| formula | symmetry | theory | remark | formation energy from the elements [eV/atom] |
|---|---|---|---|---|
| orthorhombic AuCs<sub>3</sub>Ge<sub>4</sub> | Pmmn | DFT (LDA) | doubtful: it includes the strain energy of another functional's geometry | -0.29 |
| Cu4Al | P21/m | TM | doubtful: it includes the strain energy of another functional's geometry | -0.15 |
| orthorhombic SnMgKCsS<sub>4</sub> | I222 | DFT-PBEsol | - | -1.04 |
| triclinic Sn<sub>5</sub>GaPt<sub>4</sub>Y<sub>4</sub> | P1 | DFT-PBEsol | - | -0.88 |
| tetragonal SnPd<sub>2</sub>Sc<sub>2</sub> | P4/mbm | DFT-PBEsol | - | -0.91 |
| triclinic Pb<sub>2</sub>AuAgNa<sub>2</sub>Se<sub>4</sub> | P-1 | DFT-HSE06 | - | -0.63 |
| MgSn7O8 | Amm2 | HSE06+D3(BJ) | doubtful: it includes the strain energy of another functional's geometry | -1.44 |
| Ge5Si4C | R3m | DFT-PBEsol | - | 0.27 |
| tetragonal Rh<sub>2</sub>Cr | I4<sub>1</sub>/amd | DFT-PBEsol | - | -0.07 |
| tetragonal Zr<sub>2</sub>TiHf<sub>5</sub>O<sub>2</sub> | I4/mmm | DFT-r2SCAN | - | -1.14 |
| tetragonal Pb<sub>3</sub>SnZn<sub>2</sub>Rh<sub>8</sub>Fe<sub>2</sub> | I4/mmm | MACE-MPA-0 (machine-learned potential) | - | -0.15 |
| tetragonal Pd<sub>2</sub>CaGeSi | I4mm | DFT-r2SCAN | - | -0.78 |
| CsRbBr2F2 | Cmcm | mBEEF | doubtful: it includes the strain energy of another functional's geometry | -2.03 |
| orthorhombic AgRbO<sub>2</sub> | Cmcm | AM05 | - | -0.72 |
| monoclinic cadmium metagermanate (CdGeO<sub>3</sub>) | C2/c | DFT (LDA) | doubtful: it includes the strain energy of another functional's geometry | -1.67 |
| triclinic Zn<sub>2</sub>Sn<sub>4</sub>CdBeTe<sub>8</sub> | P-1 | vdW-DF2 | doubtful: it includes the strain energy of another functional's geometry | -0.03 |